DFT results

alpha-TeO2 (P41212), Pb on Te's site by HSE06 (remark: this charge state isn't settled) -> d<sub>min</sub>(Pb–O), q = -2 2.29 angstrom, Δr(Pb) from the lattice site, q = -2 0.38 angstrom
HfZrO4 (P21), Pb on Zr's site, an ordered alloy by r2SCAN (remark: this charge state isn't settled) -> d<sub>min</sub>(Pb–O), q = +2 2.07 angstrom, Δr(Pb) from the lattice site, q = +2 0.14 angstrom
tetragonal BaTiO<sub>3</sub> (P4mm, no. 99), lead replacing barium by r2SCAN (remark: the perfect host is probably unstable at 0 K) -> d<sub>min</sub>(Pb–O), q = 0 2.50 angstrom, Δr(Pb) from the lattice site, q = 0 0.28 angstrom